DFT results

## bare Cu(111) surface, reaction Ta(NtBu)(NMe2)3 → C10H26N4Ta* + H* (by C-H scission; Ta(NtBu)(NMe2)3 = (tert-butylimido)tris(dimethylamido)tantalum), surface cell area 1.48 nm²
optB88-vdW//r2SCAN+rVV10 results
remark: r2SCAN+rVV10 missed its lab check on barriers
surface reaction barrier starting from the adsorbed state: 1.01 eV
transition-state energy referenced to the reactants at infinite separation: -0.61 eV

## amorphous SiO2 with 4.1 OH per nm², reaction [C6H5O]* + HfCl4 → Cl* + [C6H5O]HfCl3 at a full inhibitor layer of phenol (bound by phenol + OH* → C6H5O* + H2O; 4.1 per nm²), 1.45 nm² cell, gas at 10 Pa
transition-state theory on HSE06-D3(BJ)//r2SCAN+rVV10 results
remark: not checked against measurements; one patch of a glass that a learned potential made; the slab has a lower form; with estimated vibrations
Arrhenius activation energy E_a with the adsorbed state as initial state, T = 250 °C: 2.45 eV
base-10 logarithm of the unimolecular rate constant from the adsorbed state in s⁻¹ at 250 °C: -12.0
base-10 logarithm of the reverse rate coefficient in s⁻¹ at 250 °C: -5.1
lg(k_des/s⁻¹) for gaseous product desorption, T = 250 °C: 12.4
log10 γ (γ = reaction probability per collision) at 250 °C: -23.0

## clean TiN (100) facet, reaction Ru(tmm)(CO)3 → Ru(tmm)(CO)2* + CO* (Ru(tmm)(CO)3 = tricarbonyl(trimethylenemethane)ruthenium) at a full inhibitor layer of acetone (bound by acetone → C3H5O* + ½ H2; 3.4 per nm²), lateral cell area 1.78 nm², under 10 Pa of gas
transition-state theory on rev-vdW-DF2//r2SCAN+rVV10 results
remark: not checked against measurements; from a constrained structure, not a true saddle; its electronic state is in doubt; other bonds change too; the product can fall back, so it assumes a further step that takes 1 s; with estimated vibrations
log10(r_net / s⁻¹) per site at 150 °C, competing reactions neglected: -21.0
log10(r_net / s⁻¹) per site at 250 °C, competing reactions neglected: -19.6
log10(r_net / s⁻¹) per site at 350 °C, competing reactions neglected: -18.6

## a-HfO2 slab with 6.7 surface OH per nm², reaction Hf(NMe2)4 → HfC8H24N4(H)* (in which the surface's O-H bond parts, with what it took from the surface in brackets; Hf(NMe2)4 = tetrakis(dimethylamido)hafnium) at a full inhibitor layer of FC6H4NH2 (bound by FC6H4NH2 + OH* → C6H5NF* + H2O; 3.3 per nm²), less one molecule per cell,, lateral cell area 1.19 nm², under 10 Pa of gas
transition-state theory on optB88-vdW//r2SCAN+rVV10 results
remark: not checked against measurements; from a constrained structure, not a true saddle; one patch of a glass that a learned potential made; with estimated vibrations
base-10 logarithm of the unimolecular rate constant from the adsorbed state in s⁻¹ at 250 °C: 10.1

## bare W(110) surface, MoCl5 adsorbed on a full inhibitor layer of 1-octanethiol (bound by OctSH → C8H17S* + ½ H2; 6.1 per nm²), surface cell area 1.48 nm²
rev-vdW-DF2//r2SCAN+rVV10 results
remark: not checked against measurements; the adsorbed precursor is ionized, so this holds only at about one per cell
adsorption energy for molecular (undissociated) adsorption, negative if favorable: -0.78 eV

## disordered RuO2 layer on Ru(0001), with 3.8 OH per nm² (a model of ruthenium's native oxide), carrying the product of WF6 → WF5* + F* (with further changes of bonds), H2 adsorbed, surface cell area 1.57 nm²
transition-state theory on optB88-vdW//r2SCAN+rVV10 results
remark: not checked against measurements; its electronic state is in doubt; one patch of a glass that a learned potential made; the precursor's own reaction is doubtful
log10(k_des/s⁻¹) for molecular desorption at 250 °C: 13.0
log10(k_des/s⁻¹) for molecular desorption at 350 °C: 13.0
log10(k_des/s⁻¹) for molecular desorption at 450 °C: 13.0

## non-crystalline Al2O3 with an areal fluorine density of 7.2 atoms nm⁻², reaction Ru(PhEt)(Et-chd) → Ru(PhEt)* + Et-chd (Ru(PhEt)(Et-chd) = (1-ethyl-1,4-cyclohexadiene)(ethylbenzene)ruthenium), surface cell area 1.11 nm²
r2SCAN+rVV10 results
remark: one patch of a glass that a learned potential made; the slab has a lower form
newly formed Ru-O bond length in the product: 2.32 Å

## bare tetragonal W2N(001), of the β-Mo2N type, reaction HfCl4 → HfCl3* + Cl*, 1.46 nm² cell
r2SCAN+rVV10 results
remark: the slab has a lower form
Hf–Cl separation at the saddle point for the bond that breaks: 4.16 Å
lower bound for the imaginary normal-mode frequency of the first-order saddle point: 66 cm⁻¹
ZPE correction to E_TS (reference: separated reactants): 0.02 eV

## amorphous MoO3 with 4.1 OH per nm² (a model of molybdenum's native oxide), tricarbonyl(trimethylenemethane)ruthenium adsorbed on a full inhibitor layer of bis(dimethylamino)dimethylsilane (bound by SiMe2(NMe2)2 + H* → SiC4H12N* + C2H7N; 2.0 per nm²), less one molecule per cell,, 1.46 nm² cell
r2SCAN+rVV10 results
remark: not checked against measurements; one patch of a glass that a learned potential made; the reference layer relaxed to a lower form
adsorption energy for molecular (undissociated) adsorption, negative if favorable: -0.87 eV

## amorphous Si2N2O functionalized with NH2 at 1.7/nm², OH at 3.4/nm² and NH at 3.4/nm², reaction O-H* + Ru(PhEt)(Et-chd) → O-Ru(PhEt)(Et-chd·H)* (Ru(PhEt)(Et-chd) = (1-ethyl-1,4-cyclohexadiene)(ethylbenzene)ruthenium), surface cell area 1.18 nm²
ωB97M-V//r2SCAN+rVV10 results
remark: not checked against measurements; its edge-sharing tetrahedra may be unusually reactive; one patch of a glass that a learned potential made; the slab has a lower form
energy change of reaction from isolated reactants to adsorbed products: -0.50 eV

## bare Co(0001), reaction C2H5O* + H2O → EtOH + OH* at a full inhibitor layer of ethanol (bound by EtOH → C2H5O* + ½ H2; 5.4 per nm²), 1.47 nm² cell
rev-vdW-DF2//r2SCAN+rVV10 results
remark: r2SCAN+rVV10 missed its lab check on layers' densities and losses
energy change of reaction from isolated reactants to adsorbed products: 0.16 eV
overall energy change of reaction from isolated reactants to isolated products: 0.55 eV
E_des of the gaseous product: 0.40 eV

## OH-covered wurtzite CoO(0001) (5.7 bridging OH/nm²) as a model for the native oxide on Co, reaction Hf(NO3)4 → Hf(NO3)3* + NO3*, lateral cell area 1.40 nm², under 10 Pa of gas
transition-state theory on optB88-vdW//r2SCAN+rVV10 results
remark: r2SCAN+rVV10 missed its lab check on sticking probabilities; a lower path may exist; includes a rearrangement of the surface; the adsorbed molecule has a nearly broken bond; the product can fall back, so it assumes a further step that takes 1 s; this method nearly closes the oxide's gap
log10(r_net / s⁻¹) per site at 150 °C, competing reactions neglected: 1.4
log10(r_net / s⁻¹) per site at 250 °C, competing reactions neglected: 2.5
log10(r_net / s⁻¹) per site at 350 °C, competing reactions neglected: 2.2
log10(r_net / s⁻¹) per site at 450 °C, competing reactions neglected: 1.9

## bare Ru(0001), reaction Ru(EtCp)2 → C14H17Ru* + H* (by C-H scission; Ru(EtCp)2 = bis(ethylcyclopentadienyl)ruthenium) at a full inhibitor layer of 1-octanethiol (bound by OctSH → C8H17S* + ½ H2; 5.7 per nm²), less one molecule per cell,, 1.57 nm² cell, gas at 10 Pa
transition-state theory on rev-vdW-DF2//r2SCAN+rVV10 results
remark: not checked against measurements; an unconfirmed saddle; the reference layer relaxed to a lower form; with estimated vibrations
Arrhenius activation energy E_a with the adsorbed state as initial state, T = 250 °C: 1.62 eV
base-10 logarithm of the unimolecular rate constant from the adsorbed state in s⁻¹ at 250 °C: -2.8
base-10 logarithm of the reverse rate coefficient in s⁻¹ at 250 °C: 8.6
log10 γ (γ = reaction probability per collision) at 250 °C: -17.4

## bare Pt(111) surface, reaction Ru(tmm)(CO)3 → C7H5O3Ru* + H* (by C-H scission; Ru(tmm)(CO)3 = tricarbonyl(trimethylenemethane)ruthenium) at a full inhibitor layer of acetic acid (bound by AcOH → C2H3O2* + ½ H2; 7.2 per nm²), surface cell area 1.67 nm²
rev-vdW-DF2//r2SCAN+rVV10 results
remark: not checked against measurements; a structure isn't fully relaxed; an inhibitor lifts off the surface, over an unknown barrier; from a constrained structure, not a true saddle; includes a rearrangement of the surface; other bonds change too; the inhibitors move aside, over an unknown barrier
transition-state energy referenced to the reactants at infinite separation: 3.61 eV
surface reaction barrier starting from the adsorbed state: 3.89 eV
ΔE‡ shift of the TS level by the inhibitor (inhibited − uninhibited, best site on each): 5.94 eV

## bare Mo(110) versus aminated monoclinic HfO2(001), with 3.8 bridging NH2 and 3.8 bridging OH per nm², initial uptake of MoCl5 with no inhibitor, precursor pressure at the surface 10 Pa
transition-state theory on r2SCAN+rVV10 (no better than guessing on published processes) results
remark: this method missed its lab check on sticking probabilities; first steps on ideal surfaces, not a film's selectivity; the slab has a lower form; this approach missed its lab check on selectivity; uptake on Mo(110) may be too high
log10 of the uptake rate on Mo(110) over that on nitrided HfO2 (250 °C): 0.0
log10 of the uptake rate on Mo(110) over that on nitrided HfO2 (400 °C): 0.0
log10 of the uptake rate on Mo(110) over that on nitrided HfO2 (550 °C): 0.0

## distorted cubic TaN(100), bare, reaction [C6H6N]* + Ta(NMe2)5 → NMe2* + [C6H6N]Ta(NMe2)4* (Ta(NMe2)5 = pentakis(dimethylamido)tantalum) at a full inhibitor layer of aniline (bound by aniline → C6H6N* + ½ H2; 3.9 per nm²), less one molecule per cell,, lateral cell area 1.54 nm², under 10 Pa of gas
transition-state theory on rev-vdW-DF2//r2SCAN+rVV10 results
remark: not checked against measurements; from a constrained structure, not a true saddle; its electronic state is in doubt; the final products' energy is unknown; the ideal slab's distortion is peculiar to this cell; with estimated vibrations
log10(r_net / s⁻¹) per site at 150 °C, competing reactions neglected: -69.2
log10(r_net / s⁻¹) per site at 250 °C, competing reactions neglected: -57.1
log10(r_net / s⁻¹) per site at 350 °C, competing reactions neglected: -48.8